r2SCAN predicts that an H atom (of a hydroxyl; nearest O at 1.022 and 1.58 Å; its O has In at 2.11 Å (which has 6 O), In at 2.24 Å (6 O), In at 2.40 Å (5 O)) at interstitial H (charge -1; as a hydroxyl; nearest metals In at 2.4 Å, In at 2.5 Å, In at 2.7 Å, In at 2.9 Å and In at 2.9 Å) in amorphous form of In$_{2}$O$_{3}$ (remark: such values missed their lab check, which had only other elements; a learned potential made the glass; it may ionize in a larger cell; metals trap two of the electrons, and in HSE06 such forms are almost never as stable as charge +1; includes a lasting rearrangement of the glass) has a ²H quadrupole coupling C_Q (eQV_zz/h) of 0.146 MHz and a η$_{Q}$ of 0.14.
HSE06 predicts that Li on Al's site next to Zn on Al's site in wurtzite AlN (space group P63mc) (charge -1, spin 1, about Cs symmetry, nucleus: N with 3 Al at 1.90 to 1.91 Å and 1 Li at 2.23 Å, with the most spin) has an isotropic hyperfine parameter A$_{iso}$ of ¹⁴N of 10.2 MHz, a dipolar hyperfine coupling T of ¹⁴N (A∥ = A$_{iso}$ + 2T) of 17.8 MHz, a C$_{Q}$(¹⁴N) of 5.67 MHz, a quadrupolar asymmetry parameter η$_{Q}$ of 0.01, a N↑ − N↓ in the atom's Voronoi cell of 0.765 electrons and a PAW-sphere s spin population of the atom of 0.017 electrons.
r2SCAN gives substitutional Ga on the As site at the As core of the undissociated 60° dislocation in gallium arsenide (space group F$\bar{4}$3m, no. 216) (Burgers vector 1/2⟨110⟩, line along ⟨110⟩, glide plane (111), core structure: glide set, with a 5/7 ring and a single period, one defect per 16.0 Å of line) a Ga nearest-neighbour distance at the dislocation core (q = 0) of 2.37 angstrom, a Löwdin Q(Ga), core site, charge state 0 of -0.05 e, a lowest-energy site to core center distance (q = 0) of 0.8 angstrom and a percentage excess in Voronoi volume, in the pristine core, at its preferred site in charge state 0 of 8.7 %.
rev-vdW-DF2 gives the band of the antisymmetric C-H stretch of CH3 bonded to N (3 modes per cell) at the reacting site after the step SiMe3(NMe2) → SiMe3* + NMe2* on θ_O = 0.5 ML on Mo(110), threefold hollow sites, (2×1) (1.1 nm² cell) (remark: not checked against measurements; the product may have lower forms) an IR intensity per cell from the dynamic dipole normal to the surface of 6.3 km/mol.
optB88-vdW//rev-vdW-DF2 gives Ti(CH$_{3}$)Cl$_{3}$* splitting into TiCl$_{3}$* and CH$_{3}$* on the (111) facet of C54-TiSi$_{2}$, Si-terminated, with 5.9 I per nm² preadsorbed (1.36 nm² cell) (remark: the same calculation in rev-vdW-DF2 missed its lab check on clean surfaces' barriers; the layer has a lower arrangement that the search missed; any barrier to entering the layer is left out; only an estimate, as no saddle converged) a TS energy vs. gas-phase reactant of -0.12 eV.
ωB97X-D3(BJ) gives the gas-phase oxidative addition MoHCp(CO)2 + Si2H6 → MoH(SiH3)2Cp(CO)2 a Mo partial charge in the first reactant (Hirshfeld scheme) of 0.36 e, a r_Si–Si (reacting bond, reactant 2) of 2.33 angstrom, a Si–Si Mayer BO (reacting bond of reactant 2) of 0.95 and a q(Si) (Hirshfeld, reacting atom of reactant 2) of 0.2 e.
HSE06 on r2SCAN geometries gives an In atom (neighbours O at 2.13, 2.14, 2.14, 2.17 and 2.21 Å; nearest metal In at 3.00 Å; 2.62 Å from the defect) at an O vacancy holding one H (charge 0; as H on metal; the missing O was bonded to 3 In; nearest metals Ga at 2.0 Å, In at 2.3 Å, In at 2.3 Å, In at 2.6 Å and In at 3.7 Å) in amorphous oxide with a metal composition of In:Ga:Zn = 4:1:1 (remark: not checked against measurements; a learned potential made the glass; the structure isn't a minimum in HSE06; it may ionize in a larger cell; this method's Ga and In couplings were 30 to 70% too small in two measured radicals; the isotropic part lacks core polarization; this form is never the stable one in HSE06) a ¹¹⁵In Fermi contact hyperfine coupling of 135 MHz, a ¹¹⁵In HFCC (smallest-magnitude principal component) of 123 MHz, a ¹¹⁵In hyperfine interaction along the principal axis of second-strongest coupling of 124 MHz and a ¹¹⁵In HFCC (largest-magnitude principal component) of 158 MHz.
PBEsol with a finer k-mesh on r2SCAN+rVV10 geometries predicts that a short-circuited CoSi$_{2}$(001)/ZrO$_{2}$(001)/CoSi$_{2}$(001) capacitor with a ferroelectric Pca2_1 film and Co-terminated electrodes (8 cation planes thick, fluorite-type CoSi2 strained to fit the film, abrupt single-domain model, polarization counted from cubic fluorite) (remark: the same calculation in HSE06 missed its lab check) has a Φ$_{n}$ (P pointing away from the interface) of 1.11 eV, an electron Schottky barrier height with polarization pointing toward the interface of 2.52 eV and a φ$_{Bp}$ at the interface where P points from the film into the electrode of 1.35 eV.
r2SCAN ΔSCF on r2SCAN+rVV10 geometries predicts that a C atom (in C8H21HfO4; bonded to 3 H and C; C-C 1.51 Å) of reacted Hf(OEt)4 (turned into C8H21HfO4 (with H from the slab, on Ru)) on Ru(0001), with a full layer of H in fcc hollows (coverage 0.63 per nm²) (remark: not checked against measurements; other products may be lower) has an initial-state part of the C 1s shift (relative to C bonded to 3 H and C in gaseous Hf(OEt)4, after adding the adsorbate-free surface's work function) of 1.10 eV.
r2SCAN gives a N-for-O substitution complexed with a Ga-for-Al substitution in alpha-alumina (charge +3, atom: Ga with 5 O at 1.82 to 2.12 Å, part of the defect) a QTAIM atomic charge of Ga in the ground state of 1.93 e.
r2SCAN predicts that hafnium at the coincidence-lattice interface of ruthenium (0001) with the titanium-terminated (111) face of TiN (substituting on the most open Ru site, one solute atom per 1.01 nm², matched at 16:13 surface cells, rotated by 13.9°, TiN strained by 0.3% and 0.3%) (remark: not checked against measurements; an idealized interface, with no sites tried inside the TiN) has an impurity segregation energy with respect to the substitutional position in bulk Ru (negative = attractive) of 0.22 eV.
HSE06 (partly with r2SCAN force constants) + T-matrix predicts that Se on a lattice site in germanium (charge +1, 1 unpaired electron) (remark: not checked against measurements; leaves out scattering by the defect's spin or reorientation; from a small supercell, whose images affect the defect strongly) has a lowest resonance frequency of phonon scattering from scattering phase shifts, sharp and broad resonances alike of 4.6 THz.
PBEsol predicts that the band of the symmetric N-H stretch of hydrogen-bonded NH2 bonded to Si (mixed with the antisymmetric N-H stretch of weakly hydrogen-bonded NH2 bonded to Si; one mode per cell) at the reacting site before the step N-H* + HfCl4 → N-HfCl3* + HCl on amorphous Si$_{3}$N$_{4}$ with surface NH$_{2}$ (4.3 nm⁻²) and NH (4.3 nm⁻²) (1.2 nm² cell) (remark: one small patch, and a learned potential made the glass) has a mean bond distance of the stretching bonds of 1.021 angstrom.
HSE06 gives an In vacancy complexed with a N-for-O substitution in IGZO (space group P2/m, no. 10) (Ga and Zn ordered in rows, charge +1, spin 1/2, on the In site with 6 O at a mean 2.19 Å and the O site with 1 Ga and 3 In at a mean 2.15 Å, about C1 symmetry, nucleus: In with 6 O at 2.13 to 2.42 Å, 2.84 Å from the atom with the most spin) a C$_{Q}$(¹¹⁵In) of 204 MHz, a quadrupolar asymmetry parameter η$_{Q}$ of 0.53, a N↑ − N↓ in the atom's Voronoi cell of 0.002 electrons, a PAW-sphere s spin population of the atom of 0.001 electrons and a spin-up minus spin-down p occupation in the atom's PAW sphere of 0.001 electrons.
r2SCAN predicts that a Re-for-Si substitution in zincblende SiGe (an ordered alloy, in its lowest form at each charge) (remark: not checked against measurements) has an isotropic elastic dipole in charge state -1 with the Fermi level at the VBM (positive for lattice expansion) of 1.4 eV.
LAK on r2SCAN geometries gives a Ga atom (bonded to 4 O; 3.35 Å from the defect) at an O vacancy (charge +2; the missing O was bonded to 2 In and 2 Zn; nearest metals Zn at 1.8 Å, In at 2.3 Å, In at 2.3 Å, Zn at 2.8 Å and Ga at 3.3 Å) in amorphous In-Ga-Zn oxide (In:Ga:Zn = 1:1:2) (remark: such values missed their lab check; a learned potential made the glass; the sign means little, as η is near 1) a ⁷¹Ga quadrupole coupling C_Q (eQV_zz/h) of 19.1 MHz.
r2SCAN gives interstitial Co in HfSiO4 (space group I41/amd) (remark: this charge state isn't settled) a Bader charge of the Co atom in charge state +2 of 1.29 e.
RPBE on rescaled rev-vdW-DF2 geometries predicts that outward hopping of S at the Si termination of IrSi(011) (axes b < a < c, 1.3 S atoms/nm², from its most stable site 2.15 to 4.3 Å deep to that up to 2.15 Å deep) (remark: not checked against measurements; a whole plane shifted sideways, so it may depend on the slab's size) has a zero-point-exclusive overall barrier height of 1.41 eV.
r2SCAN+rVV10 gives a bilayer of H-MoSTe (S-Mo-Te from the bottom) on H-MoSTe (Te-Mo-S from the bottom) sliding from AbA BaB to AbA CbC stacking (sites lettered from the bottom, anions in capitals) (remark: not checked against measurements) an in-plane lattice parameter a constrained to the monolayer value of 3.350 angstrom, a magnitude of the electrostatic potential step across a lone H-MoSTe layer on this lattice of 1.521 V, an interlayer binding energy (in AbA CbC stacking) of 21.89 meV/Å², an interlayer sliding barrier starting from AbA CbC stacking of 17.97 meV per unit cell, a sliding barrier per area (out of AbA CbC stacking) of 1.849 meV/Å² and an interlayer sliding barrier starting from the AbA BaB configuration of 13.39 meV per unit cell.
r2SCAN gives a Zn atom (bonded to 4 O; 3.66 Å from the defect) at an O vacancy holding two H (charge +2; as one H on metal and a hydroxyl; the missing O was bonded to 1 Ga and 2 Zn; nearest metals Ga at 1.7 Å, Zn at 2.1 Å, Zn at 2.1 Å, Zn at 2.9 Å and Zn at 3.8 Å) in amorphous ternary oxide containing gallium and zinc in a mole ratio of 1 to 1 (remark: such values missed their lab check; a learned potential made the glass) a nuclear quadrupole coupling constant C_Q of ⁶⁷Zn of 23.3 MHz and a η$_{Q}$ of 0.87.
r2SCAN molecular dynamics predicts that one impact of a neutral 15 eV Ar atom on one-layer-thick 2D WS$_{2}$ (incident along the normal, aimed at a point 0.1 Å from the middle of the widest gap between the top atoms, on a line that passes 1.73 Å from S at the top and 1.87 Å from S at the top, slab at 0 K, depths below the host's highest atom, negative above it) (remark: one trajectory, not a mean) has a nearest-neighbor distance d$_{NN}$ of the projectile at 1.3 fs of 3.72 angstrom, a nearest-neighbor distance d$_{NN}$ of the projectile at 8.9 fs of 3.16 angstrom, a nearest-neighbor distance d$_{NN}$ of the projectile at 16.7 fs of 2.65 angstrom, a nearest-neighbor distance d$_{NN}$ of the projectile at 25 fs of 2.25 angstrom, a nearest-neighbor distance d$_{NN}$ of the projectile at 33.3 fs of 2.12 angstrom and a nearest-neighbor distance d$_{NN}$ of the projectile at 39.1 fs of 2.17 angstrom.
RPBE//r2SCAN+rVV10 gives the reaction NH2* + aniline → NHPh* + NH3 (surface group's replacement) on GaN(10$\bar{1}$0) with NH$_{2}$ on every surface Ga and H on every surface N, one per atom (0.99 nm² cell) (remark: not checked against measurements) an activation energy (largest minimum-to-saddle rise) of 2.08 eV and a ΔE‡_rev, largest rise from a minimum to a saddle of 1.82 eV.
PBEsol ΔSCF on r2SCAN+rVV10 geometries gives a surface Pt atom (bonded to H and 9 Pt, and to Si of the adsorbate; 0.2 Å above the adsorbate-free surface's top heavy atom; one of 2 alike) beside reacted SiH2Cl2 (split into Cl2Si (on Pt) and 2 × H (on Pt)) on clean (111) surface of platinum (coverage 0.94 per nm²) (remark: its lab check passed, but had no case like this; other products may be lower) a Pt 4f7/2 binding energy (referenced to the Fermi level, calibrated to one measured line) of 71.59 eV and a Pt 4f7/2 core-level shift with respect to the substrate line of 0.52 eV.
ωB97X-D3(BJ) gives the initial complex of Nb(CH$_{3}$)Cl$_{4}$ with Al(CH$_{3}$)$_{3}$ on the gas-phase ligand-exchange pathway to Nb(CH$_{3}$)$_{2}$Cl$_{3}$ + Al(CH$_{3}$)$_{2}$Cl (singlet) a Nb–Cl distance (bond broken in the reaction) of 2.37 angstrom, a Mayer bond order (MBO) of the Nb–Cl bond cleaved during the reaction of 0.93, an Al–C distance (bond broken in the reaction) of 1.97 angstrom, a Mayer bond order (MBO) of the Al–C bond cleaved during the reaction of 1.05, a d(Nb–C) for the bond formed by the reaction of 3.99 angstrom and a Mayer bond order (MBO) of the Nb–C bond created during the reaction of 0.00.
r2SCAN-D4//ωB97X-D3(BJ) predicts that the gas-phase ligand exchange Ni(acac)2 + AlH(CH3)2 → NiH(acac) + Al(acac)(CH3)2 (acac: acetylacetonate) (remark: not checked against measurements; a ground state's spin is unsure) has a reaction enthalpy ΔH$_{r}$ (298 K) of -90.0 kJ/mol.
r2SCAN predicts that an extra Au atom in amorphous SiO2 (charge 0, mean over cells' lowest sites) (remark: not checked against measurements; a learned potential made the glass) has an E$_{sol}$ vs. bulk Au of 3.08 eV and a solution energy relative to a free gold atom of -0.35 eV.
PBEsol gives wurtzite GaN with Ca on 16.7% of the cation sites and Si on 16.7% of the cation sites ((0001) film at 0% biaxial strain, one quasi-random Ga32Ca8Si8N48 cell) (remark: not checked against measurements) a thickness-extensional coupling factor squared, k_t² of 1.9 %.
LAK on r2SCAN geometries predicts that a Ga atom (bonded to 4 O; 3.67 Å from the defect) at an O vacancy holding two H (charge 0; as two H on metals; the missing O was bonded to 3 Ga; nearest metals Ga at 1.9 Å, Ga at 1.9 Å, Ga at 2.1 Å, Ga at 3.1 Å and Ga at 3.6 Å) in amorphous ternary oxide containing indium and gallium in a mole ratio of 1 to 5 (remark: such values missed their lab check; a learned potential made the glass) has a ⁷¹Ga quadrupole coupling C_Q (eQV_zz/h) of 11.4 MHz.
rev-vdW-DF2 predicts that N$_{2}$ adsorbed on the Ir(211) surface precovered with 9.1 × 10^14 NH/cm² (1.09 nm² cell) (remark: this method missed its lab check on clean surfaces; the layer rearranges into a higher form than its reference, and a lower one may exist) has an E$_{ads}$ (negative if bound) of -0.32 eV and a change in adsorption energy relative to the clean surface (positive = weaker binding) of 0.67 eV.
r2SCAN gives an extra Mo atom in amorphous sp²-bonded BN (Fermi level at mid-gap) (remark: not checked against measurements; the glass is a bond-switching model) a lowest-energy charge state of 1 e.
r2SCAN+rVV10 predicts that polar o-Hf$_{0.5}$Zr$_{0.5}$O$_{2}$ co-doped on the cation sublattice with Al (3.12%) and P (3.12%) (stress-free, one quasi-random Hf15Zr15AlPO64 cell) has an average low-frequency dielectric constant at constant strain of 23.8, a static relative permittivity ε$_{r}$ along the long axis a at constant strain of 18.9, an ε$_{22}$^S (static) of 25.4 and a clamped static relative permittivity along the polar axis c of 27.0.
rev-vdW-DF2 predicts that Hacac adsorbed on Al/Cu-terminated η2-CuAl(001) (axes b < c < a) (Hacac: acetylacetone (enol)) has a ΔZPE_ads of 0.01 eV, a Bader net charge Q$_{ads}$ of -1.62 e, a ΔΦ upon adsorption (1 adsorbate per 1.23 nm²) of -0.19 eV and a highest unscaled harmonic adsorbate frequency ω$_{max}$ of 3074 cm-1.